Formula & Symmetry & System & Method & Result \\
\hline
NaLaMn2As2O & P4/nmm & temperature: 300 & r2SCAN meta-GGA & four-phonon scattering rate of heat-carrying phonons normalized to their total rate at 300 K (Boltzmann equation, r2SCAN functional) 7.1 %; MFP below which phonons contribute 50% of κ$_{lat}$ at 300 K (r²SCAN, BTE) 23.9 nm \\
pyrochlore Gd$_{2}$Ge$_{2}$O$_{7}$ & - & temperature: 300 & r2SCAN meta-GGA & four-phonon scattering rate of heat-carrying phonons normalized to their total rate at 300 K (Boltzmann equation, r2SCAN functional) 9.2 %; MFP below which phonons contribute 50% of κ$_{lat}$ at 300 K (r²SCAN, BTE) 60.7 nm \\
RuBeSi & I4mm, #107 & temperature: 300 & r2SCAN meta-GGA & four-phonon scattering rate of heat-carrying phonons normalized to their total rate at 300 K (Boltzmann equation, r2SCAN functional) 2.5 %; MFP below which phonons contribute 50% of κ$_{lat}$ at 300 K (r²SCAN, BTE) 48.1 nm; relative increase in r²SCAN κ$_{lat}$ at T = 300 K on removing phonon-isotope scattering 9.6 % \\
FeAlO$_{2}$(OH)$_{2}$ & Pmn2$_{1}$, #31 & temperature: 300 & r2SCAN+rVV10 & four-phonon scattering rate of heat-carrying phonons normalized to their total rate at 300 K (Boltzmann equation, r2SCAN functional) 7.5 %; MFP below which phonons contribute 50% of κ$_{lat}$ at 300 K (r²SCAN, BTE) 46.8 nm \\
Ru2TiGe & Fm-3m & temperature: 300 & r2SCAN meta-GGA & four-phonon scattering rate of heat-carrying phonons normalized to their total rate at 300 K (Boltzmann equation, r2SCAN functional) 8.7 %; MFP below which phonons contribute 50% of κ$_{lat}$ at 300 K (r²SCAN, BTE) 29.2 nm; relative increase in r²SCAN κ$_{lat}$ at T = 300 K on removing phonon-isotope scattering 27.3 % \\
Al$_{3}$V$_{8}$(BO$_{3}$)$_{11}$ & R32, #155 & temperature: 300 & r2SCAN meta-GGA & four-phonon scattering rate of heat-carrying phonons normalized to their total rate at 300 K (Boltzmann equation, r2SCAN functional) 4.0 %; MFP below which phonons contribute 50% of κ$_{lat}$ at 300 K (r²SCAN, BTE) 39.6 nm \\
Ta2VWSe6 & P6322 & temperature: 300 & r2SCAN meta-GGA & four-phonon scattering rate of heat-carrying phonons normalized to their total rate at 300 K (Boltzmann equation, r2SCAN functional) 2.4 %; MFP below which phonons contribute 50% of κ$_{lat}$ at 300 K (r²SCAN, BTE) 76.3 nm \\
TlIn(PO$_{4}$)F & Pna2$_{1}$, #33 & temperature: 300 & r2SCAN meta-GGA & four-phonon scattering rate of heat-carrying phonons normalized to their total rate at 300 K (Boltzmann equation, r2SCAN functional) 21.4 %; MFP below which phonons contribute 50% of κ$_{lat}$ at 300 K (r²SCAN, BTE) 0.7 nm \\
Sr$_{6}$La$_{2}$Al$_{4}$O$_{15}$ & Cc, #9 & temperature: 300 & r2SCAN meta-GGA & four-phonon scattering rate of heat-carrying phonons normalized to their total rate at 300 K (Boltzmann equation, r2SCAN functional) 15.5 %; MFP below which phonons contribute 50% of κ$_{lat}$ at 300 K (r²SCAN, BTE) 8.4 nm \\
Nb$_{2}$VMoSe$_{6}$ & P6$_{3}$22, #182 & temperature: 300 & r2SCAN meta-GGA & four-phonon scattering rate of heat-carrying phonons normalized to their total rate at 300 K (Boltzmann equation, r2SCAN functional) 2.3 %; MFP below which phonons contribute 50% of κ$_{lat}$ at 300 K (r²SCAN, BTE) 59.2 nm \\
Gd2MgBe2Si2O10 & P21/c & temperature: 300 & r2SCAN meta-GGA & four-phonon scattering rate of heat-carrying phonons normalized to their total rate at 300 K (Boltzmann equation, r2SCAN functional) 3.4 %; MFP below which phonons contribute 50% of κ$_{lat}$ at 300 K (r²SCAN, BTE) 52.4 nm \\
Ca$_{3}$Al$_{2}$Si$_{2}$Te$_{2}$ & R$\bar{3}$m, #166 & temperature: 300 & r2SCAN meta-GGA & four-phonon scattering rate of heat-carrying phonons normalized to their total rate at 300 K (Boltzmann equation, r2SCAN functional) 7.7 %; MFP below which phonons contribute 50% of κ$_{lat}$ at 300 K (r²SCAN, BTE) 27.3 nm \\
MgZn$_{3}$N$_{2}$I$_{2}$ & Pbca, #61 & temperature: 300 & r2SCAN+rVV10 & four-phonon scattering rate of heat-carrying phonons normalized to their total rate at 300 K (Boltzmann equation, r2SCAN functional) 20.2 %; MFP below which phonons contribute 50% of κ$_{lat}$ at 300 K (r²SCAN, BTE) 2.2 nm \\
ZnCoSe$_{2}$ & P$\bar{4}$m2, #115 & temperature: 300 & r2SCAN meta-GGA & four-phonon scattering rate of heat-carrying phonons normalized to their total rate at 300 K (Boltzmann equation, r2SCAN functional) 13.3 %; MFP below which phonons contribute 50% of κ$_{lat}$ at 300 K (r²SCAN, BTE) 146.5 nm \\
Ba3Ru2O10 & P3 & temperature: 300 & r2SCAN meta-GGA & four-phonon scattering rate of heat-carrying phonons normalized to their total rate at 300 K (Boltzmann equation, r2SCAN functional) 36.1 %; MFP below which phonons contribute 50% of κ$_{lat}$ at 300 K (r²SCAN, BTE) 9.5 nm \\
Pt$_{7}$I$_{2}$Br$_{12}$ & Cmce, #64 & temperature: 300 & r2SCAN+rVV10 & four-phonon scattering rate of heat-carrying phonons normalized to their total rate at 300 K (Boltzmann equation, r2SCAN functional) 8.4 %; MFP below which phonons contribute 50% of κ$_{lat}$ at 300 K (r²SCAN, BTE) 18.5 nm \\
Cu3NiPd2O6 & I4122 & temperature: 300 & r2SCAN meta-GGA & four-phonon scattering rate of heat-carrying phonons normalized to their total rate at 300 K (Boltzmann equation, r2SCAN functional) 8.6 %; MFP below which phonons contribute 50% of κ$_{lat}$ at 300 K (r²SCAN, BTE) 164.1 nm; relative increase in r²SCAN κ$_{lat}$ at T = 300 K on removing phonon-isotope scattering 4.9 % \\
MnGe$_{3}$O$_{8}$ & Cmmm, #65 & temperature: 300 & r2SCAN meta-GGA & four-phonon scattering rate of heat-carrying phonons normalized to their total rate at 300 K (Boltzmann equation, r2SCAN functional) 2.7 %; MFP below which phonons contribute 50% of κ$_{lat}$ at 300 K (r²SCAN, BTE) 73.9 nm \\
La$_{3}$Ag$_{3}$Sc$_{4}$Ge$_{6}$O$_{24}$ & I4$_{1}$22, #98 & temperature: 300 & r2SCAN meta-GGA & four-phonon scattering rate of heat-carrying phonons normalized to their total rate at 300 K (Boltzmann equation, r2SCAN functional) 13.1 %; MFP below which phonons contribute 50% of κ$_{lat}$ at 300 K (r²SCAN, BTE) 78.9 nm \\
NiPdO$_{3}$ & R$\bar{3}$, #148 & temperature: 300 & r2SCAN meta-GGA & four-phonon scattering rate of heat-carrying phonons normalized to their total rate at 300 K (Boltzmann equation, r2SCAN functional) 2.9 %; MFP below which phonons contribute 50% of κ$_{lat}$ at 300 K (r²SCAN, BTE) 100.1 nm; relative increase in r²SCAN κ$_{lat}$ at T = 300 K on removing phonon-isotope scattering 3.0 % \\
Ba3Pd2S & Cmmm & temperature: 300 & r2SCAN meta-GGA & four-phonon scattering rate of heat-carrying phonons normalized to their total rate at 300 K (Boltzmann equation, r2SCAN functional) 21.4 %; MFP below which phonons contribute 50% of κ$_{lat}$ at 300 K (r²SCAN, BTE) 7.2 nm \\
In$_{16}$O$_{17}$ & Cm, #8 & temperature: 300 & r2SCAN meta-GGA & four-phonon scattering rate of heat-carrying phonons normalized to their total rate at 300 K (Boltzmann equation, r2SCAN functional) 35.0 %; MFP below which phonons contribute 50% of κ$_{lat}$ at 300 K (r²SCAN, BTE) 14.4 nm \\
ScTa$_{3}$S$_{6}$ & P6$_{3}$/mcm, #193 & temperature: 300 & r2SCAN meta-GGA & four-phonon scattering rate of heat-carrying phonons normalized to their total rate at 300 K (Boltzmann equation, r2SCAN functional) 3.1 %; MFP below which phonons contribute 50% of κ$_{lat}$ at 300 K (r²SCAN, BTE) 134.2 nm \\
SrGd$_{2}$ThAs$_{4}$ & P2/c, #13 & temperature: 300 & r2SCAN+rVV10 & four-phonon scattering rate of heat-carrying phonons normalized to their total rate at 300 K (Boltzmann equation, r2SCAN functional) 6.6 %; MFP below which phonons contribute 50% of κ$_{lat}$ at 300 K (r²SCAN, BTE) 49.8 nm \\